1. LiAuO2 in Pmna, No. 53: HSE06 magnetization M 0.00 Bohr magnetons per atom